DFT results

SevenNet-l3i5 (machine-learned potential) gives TiCo3 (Pm-3m, #221) (on the lattice of ZrCo3) a bulk modulus B0 of 138 GPa.

PBEsol predicts that PbSnSeTe (P4mm, #99) (-1.5% uniaxial strain along [001]) has a σ_uniaxial (tensile > 0) of -1.554 GPa.

WC predicts that BaAu (Pm-3m, #221) (remark: doubtful: it includes the strain energy of another functional's geometry) has a ΔE relative to Pnma of 33.73 meV atom⁻¹.

PET-MAD-S 1.6 (machine-learned potential) gives Mg3Zn3SeTe5 (P3m1, #156) a heat of formation of -0.84 eV atom⁻¹.

Stillinger-Weber (force field) predicts that Cd3ZnSTe3 (R3m, #160) has an isotropic shear modulus μ (Hill approximation) of 22.99 GPa, a VRH-averaged elastic modulus E of 59.58 GPa, an elastic stiffness c11 of 82.34 GPa, an elastic stiffness c12 of 33.61 GPa, an elastic stiffness c13 of 30.56 GPa and an elastic stiffness c33 of 83.95 GPa.

HSEsol predicts that HfPdSb (P-62m) (+1% biaxial strain in the (0001) plane) has a theoretical bandgap energy of 0.00 eV.

LDA gives Mo2V2C3 (R3m, #160) a N(E) within ~0.2 eV of EF of 0.588 states/eV per atom.

r2SCAN gives K2SnF6 (Fm-3m) a density of 3.485 g/cm^3, a mean nearest-neighbour (NN) spacing of 2.197 Å, a lattice parameter a of 8.399 Å and an average F-site bond length (first coordination sphere) of 1.975 Å.